First-principles data

1. amorphous multicomponent oxide with In, Ga and Zn cations in a mole ratio of 1:3:2, O atom (bonded to 3 Ga; 3.36 Å from the defect) at an O vacancy (charge +2; the missing O was bonded to 2 Ga; nearest metals Ga at 1.6 Å, Ga at 2.7 Å, Zn at 2.8 Å, Ga at 3.1 Å and In at 3.5 Å): r2SCAN meta-GGA (remark: not checked against measurements; a learned potential made the glass; includes a lasting rearrangement of the glass; without the cell's charged background, about 0.2 eV higher per unit of positive charge; with the core hole its sign may differ) initial-state O 1s binding-energy shift (relative to its element's mean in the defect-free film) 0.49 eV, initial-state O 1s binding-energy shift (relative to the same atom without the defect) 0.03 eV
2. GaN, interstitial Fe atom, charge state +1, 3 unpaired electrons: HSE06 hybrid DFT on-site force constant of Fe (softest direction) 10.6 eV/Å², on-site force constant of Fe (intermediate direction) 15.0 eV/Å², on-site force constant of Fe (stiffest direction) 15.0 eV/Å²
3. alpha-quartz SiO₂, Mg–Ge defect pair (Mg_Si–Ge_Si), charge -1, spin 1/2, about C1 symmetry, nucleus: Ge with 4 O at 1.73 to 1.74 Å, part of the defect, 1.74 Å from the atom with the most spin: HSE06 hybrid DFT (remark: HSE06, which gave the structure, may spread the hole too far) quadrupole coupling eQVzz/h of ⁷³Ge 21.0 MHz, field-gradient asymmetry η 0.28, net spin on the atom (in its Voronoi cell) -0.005 electrons, net s spin on the atom (in its PAW sphere) -0.005 electrons, net p spin on the atom (in its PAW sphere) -0.008 electrons, net d spin on the atom (in its PAW sphere) 0.006 electrons
4. the reaction CH3CH2I* → CH3CHI* + H* on Ru(0001) precovered with 3.1 Me-amd per nm², 1.59 nm² cell, Me-amd: N,N'-dimethylacetamidinate: harmonic transition-state theory on optB88-vdW//rev-vdW-DF2 (remark: the same calculation in rev-vdW-DF2 missed its lab check on clean surfaces' barriers; the barrier may be too high, as the path starts above the reactants' lowest state; further bonds break past the saddle) log10 of the forward rate constant in s⁻¹ (200 °C) -5.8, log10 of the forward rate constant in s⁻¹ (300 °C) -2.7, log10 of the forward rate constant in s⁻¹ (400 °C) -0.4, log10 of the backward rate constant in s⁻¹ (300 °C, per site at unit coverages) 9.9, log10 of the reaction probability per collision from the gas (300 °C, if the layer doesn't block it) -13.4
5. reaction Al(CH3CH(CH2)CH3)2* → Al(CH3CH(CH2)CH3)* + CH3CH(CH2)CH3* on Al/Cu-terminated θ-CuAl2(101): harmonic transition-state theory on optB88-vdW//rev-vdW-DF2 (remark: the same calculation in rev-vdW-DF2 missed its lab check on barriers) log10 of the forward rate constant in s⁻¹ (200 °C) 6.4, log10 of the forward rate constant in s⁻¹ (300 °C) 7.4, log10 of the forward rate constant in s⁻¹ (400 °C) 8.2, log10 of the backward rate constant in s⁻¹ (300 °C, per site at unit coverages) 8.2
6. bond-breaking step SiClOCH(CH₃)₂* → CH₃CH(CH₃)O* + SiCl* on C54-TiSi₂(131) (a < b < c) terminated in Si/Ti: harmonic transition-state theory on r2SCAN+rVV10//rev-vdW-DF2 (remark: the same calculation in rev-vdW-DF2 missed its lab check on barriers) log10 of the forward rate constant in s⁻¹ (200 °C) 7.5, log10 of the forward rate constant in s⁻¹ (300 °C) 8.4, log10 of the forward rate constant in s⁻¹ (400 °C) 9.1, log10 of the backward rate constant in s⁻¹ (300 °C, per site at unit coverages) 8.7
7. beta-Si3N4 (P63/m), Zn on Si's site, neutral, 2 unpaired electrons, 1e20 defects/cm³: PBEsol (partly with r2SCAN force constants) + T-matrix and Boltzmann transport (remark: the same calculation in r2SCAN missed its lab check; leaves out scattering by the defect's spin or reorientation; may not be converged in the phonon mesh; this method makes the pure crystal's conductivity far too high; the force constants are rough; sensitive to a small gap between the defect's levels) lattice thermal conductivity at 300 K (perpendicular to c) 42.5 W/(m K), lattice thermal conductivity at 300 K (along c) 75.7 W/(m K)
8. O_i near the a-Al₂O₃/a-InGa₃Zn₂O₈ interface, layer: amorphous Al₂O₃, distance from interface 1: 3.6 Å, bonded atoms: 1 Al + 1 O (charge +1), 4 Al (charge -2): HSE06 hybrid DFT (remark: one site in one model; this method missed its lab check) isotropic O-17 hyperfine coupling of the atom with the most spin (charge state -1) -49.7 MHz